Calculated properties

| compound | case | theory | result |
|---|---|---|---|
| gaseous WCl5(py) | py: pyridine | PBE0-D3(BJ) | shortest W-Cl distance (centre to ligand) 2.262 Å; longest W-Cl distance (centre to ligand) 2.325 Å; W-N distance (centre to ligand) 2.268 Å; intrinsic atomic orbital charge on the central W 1.28 e; Bader charge on the central W 2.40 e |
| gaseous WCl5(NHMe2)⁺ | singlet, cation of: pentachloro(dimethylamine)tungsten | ωB97X-D3(BJ) | shortest W-Cl distance (center to ligand) 2.196 Å; longest W-Cl distance (center to ligand) 2.258 Å; W-N distance 2.317 Å; smallest Cl-W-Cl angle 89 degrees; largest Cl-W-Cl angle 167 degrees; smallest Cl-W-N angle 80 degrees |
| gaseous WCl5(NHMe) | name: pentachloro(methylamido)tungsten | ωB97X-D3(BJ) | shortest W-Cl distance (center to ligand) 2.276 Å; longest W-Cl distance (center to ligand) 2.307 Å; W-N distance 1.926 Å; smallest Cl-W-Cl angle 85 degrees; largest Cl-W-Cl angle 171 degrees; smallest Cl-W-N angle 84 degrees |
| gaseous WCl5(PMe3)⁺ | singlet, cation of: pentachloro(trimethylphosphine)tungsten | ωB97X-D3(BJ) | shortest W-Cl distance (center to ligand) 2.226 Å; longest W-Cl distance (center to ligand) 2.271 Å; W-P distance 2.594 Å; smallest Cl-W-Cl angle 88 degrees; largest Cl-W-Cl angle 165 degrees; smallest Cl-W-P angle 78 degrees |
| gaseous WCl5(SMe) | name: pentachloro(methanethiolato)tungsten | ωB97X-D3(BJ) | shortest W-Cl distance (center to ligand) 2.267 Å; longest W-Cl distance (center to ligand) 2.301 Å; W-S distance 2.312 Å; smallest Cl-W-Cl angle 84 degrees; largest Cl-W-Cl angle 170 degrees; smallest Cl-W-S angle 80 degrees |
| gaseous WCl5(NH2)⁻ | doublet, anion of: amidopentachlorotungsten | ωB97X-D3(BJ) | shortest W-Cl distance (center to ligand) 2.338 Å; longest W-Cl distance (center to ligand) 2.410 Å; W-N distance 1.926 Å; smallest Cl-W-Cl angle 86 degrees; largest Cl-W-Cl angle 173 degrees; smallest Cl-W-N angle 86 degrees |
| gaseous WCl5(thf) | thf: tetrahydrofuran | PBE0-D3(BJ) | shortest W-Cl distance (centre to ligand) 2.258 Å; longest W-Cl distance (centre to ligand) 2.311 Å; W-O distance (centre to ligand) 2.141 Å; intrinsic atomic orbital charge on the central W 1.31 e; Bader charge on the central W 2.43 e |
| gaseous WCl5(OH)⁻ | doublet, anion of: pentachloro(hydroxo)tungsten | ωB97X-D3(BJ) | shortest W-Cl distance (center to ligand) 2.318 Å; longest W-Cl distance (center to ligand) 2.417 Å; W-O distance 1.860 Å; smallest Cl-W-Cl angle 86 degrees; largest Cl-W-Cl angle 176 degrees; smallest Cl-W-O angle 82 degrees |
| gaseous WCl5(OiPr)⁻ | doublet, anion of: pentachloro(isopropoxo)tungsten | ωB97X-D3(BJ) | shortest W-Cl distance (center to ligand) 2.328 Å; longest W-Cl distance (center to ligand) 2.393 Å; W-O distance 1.817 Å; smallest Cl-W-Cl angle 87 degrees; largest Cl-W-Cl angle 179 degrees; smallest Cl-W-O angle 86 degrees |
| gaseous WCl3(OH)3 | - | PBE0-D3(BJ) | shortest W-Cl distance (centre to ligand) 2.289 Å; longest W-Cl distance (centre to ligand) 2.388 Å; W-O distance (centre to ligand) 1.852 Å; intrinsic atomic orbital charge on the central W 1.79 e; Bader charge on the central W 2.99 e |